DFT results

With r2SCAN+SOC, we obtain for Rb2CuFeSe4 [Fddd, orthorhombic] a MAE per unit volume of 0.86 MJ/m³ and an E_MAE of 1.2 meV per magnetic atom. With r2SCAN, we obtain for NiPt2Au [P4mm, tetragonal] an Au NQCC (absolute value) of 13.4 MHz and a frequency of the uppermost Au NQR line of 6.72 MHz. Calculations on La4IrZn3 [P4/mmm, tetragonal] with r2SCAN yield a magnetic moment per atom of 0.00 Bohr magnetons per atom. With r2SCAN, we obtain for the 193Ir Mössbauer spectrum of Ca4IrSn8 [Pmm2, orthorhombic] a ΔEQ(Ir) of -1.17 mm/s, a Vzz(Ir) of -7.56 ×10²¹ V/m² and an EFG asymmetry parameter η at the Ir site of 0.17. With r2SCAN, we obtain for RhPt4Cu7 [P-3m1] a TC of 154 K, a T_ord (mean field) of 217 K and an asymptotic Curie temperature of 217 K. Calculations on Pb2UCl8 [C2/m, monoclinic] with r2SCAN+rVV10 yield an effective DOS Nv (T = 300 K) of 9.7e+20 cm⁻³, an energy offset ΔE to the next same-spin valence band of 0.00 eV and a separation of the valence-band edges of the two spin channels of 1.58 eV. Calculations on Ta(100) (Im-3m)/SiO2(01-11) (P3221) with r2SCAN+rVV10 (remark: this method failed a lab check: work of separation) yield a work of separation of 2.21 J m-2. With r2SCAN with HSE06 band edges, we obtain for Nb substituting for Sn in BiSnSbO6 [P-31c, trigonal] (in the growth limit that most favours this defect) a formation energy E_f of the defect with charge +1 for a Fermi level at the top of the valence band of -1.54 eV, a formation energy E_f of the defect with charge 0 for a Fermi level at the top of the valence band of 1.02 eV and a formation energy E_f of the defect with charge -1 for a Fermi level at the top of the valence band of 4.27 eV. With r2SCAN, we obtain for CoPd6Au [P4/mmm, tetragonal] a Vzz(Au) of 1.26 ×10²¹ V/m² and an EFG asymmetry parameter η at the Au site of 0.00. Calculations on TaCrB4 [Immm] with r2SCAN+SOC yield an orbital contribution to the Cr magnetic moment with spins oriented along [0 1 −0.85] of 0.011 Bohr magnetons and an orbital contribution to the Cr magnetic moment with spins oriented along [0 1 0.77] of 0.021 Bohr magnetons. Calculations on ZnBeSi2N4 [I-4, tetragonal] with r2SCAN (remark: signs depend on the cell's orientation) yield an electro-optic coefficient r13 of -0.12 pm/V, an electro-optic coefficient r41 of -0.12 pm/V, an electro-optic coefficient r63 of -0.10 pm/V and an electro-optic coefficient r51 of -0.06 pm/V. Calculations on the SiGe–a-ScO0.91N0.39 interface with r2SCAN (remark: a learned potential made the glass; this method failed its lab check) yield a density of the dielectric of 3.646 g/cm³ and an electronic dielectric constant of the gate insulator of 5.119. Calculations on CsCeSe2 [P63/mmc, hexagonal] with r2SCAN+rVV10 shifted to the HSE06 gap yield an Abbe no. of 21. Calculations on the 197Au Mössbauer spectrum of YbAuAl [Pnma] with r2SCAN yield a ΔEQ(Au) of 2.24 mm/s, a Vzz(Au) of 20.1 ×10²¹ V/m² and an EFG asymmetry parameter η at the Au site of 0.54. With r2SCAN, we obtain for Sc2AuZn3 [Fmmm] a Vzz(Au) of 37.3 ×10²¹ V/m², an EFG asymmetry parameter η at the Au site of 0.03, an Au NQCC (absolute value) of 493 MHz and a frequency of the uppermost Au NQR line of 247 MHz. With r2SCAN, we obtain for YPtZn3 [Cmcm, orthorhombic] a Vzz(Pt) of -14.6 ×10²¹ V/m² and an EFG asymmetry parameter η at the Pt site of 0.16. With r2SCAN+rVV10 shifted to the HSE06 gap, we obtain for C26H10N4S4 [P-1] an optical constant n at 589 nm of 1.44. Calculations on TiCrPt6 [P4/mmm, tetragonal] with r2SCAN+SOC yield a MAE per unit volume of 0.24 MJ/m³, an E_MAE of 0.18 meV per magnetic atom, a μ₀H_K of 1.8 T, a dimensionless magnetic hardness (κ) of 1.68 and an upper limit of the energy product of 21 kJ/m³. Calculations on Sr2Au2Pb [Cmmm, orthorhombic] with r2SCAN yield an Au NQCC (absolute value) of 399 MHz and a frequency of the uppermost Au NQR line of 201 MHz. With HSE06+SOC, we obtain for p-type conduction in AgPSe3 [C2/m, monoclinic] an absolute Seebeck coefficient S(T = 900 K) at doping level N = 1e+18 cm⁻³ of 761 μV/K, an absolute Seebeck coefficient S(T = 900 K) at doping level N = 1e+19 cm⁻³ of 565 μV/K, an absolute Seebeck coefficient S(T = 900 K) at doping level N = 1e+20 cm⁻³ of 367 μV/K and an absolute Seebeck coefficient S(T = 900 K) at doping level N = 1e+21 cm⁻³ of 176 μV/K. Calculations on TaSeS [P3m1, trigonal] with r2SCAN+rVV10 yield a visible light transmission (VLT) through a 10 nm film of 56 %. With HSE06, we obtain for NbO2 (niobium dioxide) [P21/c, monoclinic] a calculated direct band gap of 0.90 eV. With r2SCAN+SOC, we obtain for CB electrons in BaAl2Si2 [Cmcm, orthorhombic] (remark: The undoped crystal's own electrons and holes change the coefficient by 10 μV/K or more up to 10²¹ per cm³ at 300 K, up to 10²¹ at 600 K and up to 10²¹ at 900 K, and the second set's often at heavier doping and lower temperature too. Those values hang on the overlap, and on giving electrons and holes the same relaxation time. r2SCAN can close a real gap) an absolute Seebeck coefficient S(T = 300 K) at doping level N = 1e+18 cm⁻³ of -6 μV/K. With r2SCAN+U, we obtain for Ba2CuHgO4 [P4/mmm] a Vzz(Hg) of -78.9 ×10²¹ V/m², an EFG asymmetry parameter η at the Hg site of 0.00, a Hg NQCC (absolute value) of 739 MHz and a frequency of the uppermost Hg NQR line of 369 MHz. With r2SCAN, we obtain for Mg2NbIr2 [Cmmm, orthorhombic] an EFG asymmetry parameter η at the Nb site of 0.66. Calculations on LaC2IO6 [C2/c, monoclinic] (T/K = 300) with r2SCAN yield a frequency at 90% cumulative lattice thermal conductivity for 100 nm grains of 151 1/cm. With r2SCAN+SOC, we obtain for Y2CoRu [Fm-3m] a MAE per unit volume of -0.16 MJ/m³ and an E_MAE of -0.079 meV per magnetic atom. Calculations on PbC12N4H10Cl2 [P-1] with r2SCAN+SOC yield an intrinsic thermopower at 900 K of -95 μV/K. Calculations on Ba5NbN4F2 [Amm2, orthorhombic] with r2SCAN yield an electron band mass of 1.00 m0. Calculations on Zn2HfO4 [C2/m, monoclinic] with r2SCAN yield a h⁺ polaron eff. mass of 3.5 m0. Calculations on Sr8ZnIn2 [C2/m, monoclinic] with r2SCAN yield a Vzz(Zn) of -0.81 ×10²¹ V/m², an EFG asymmetry parameter η at the Zn site of 0.98, a Zn NQCC (absolute value) of 2.39 MHz, a frequency of the uppermost Zn NQR line of 0.635 MHz, a Vzz(In) of -8.19 ×10²¹ V/m² and an EFG asymmetry parameter η at the In site of 0.68. Calculations on Ni7Cu4Zn [P-1, triclinic] with r2SCAN+SOC yield a MAE per unit volume of 0.12 MJ/m³, an E_MAE of 0.014 meV per magnetic atom, a μ₀H_K of 1.0 T, a dimensionless magnetic hardness (κ) of 1.31 and an upper limit of the energy product of 18 kJ/m³.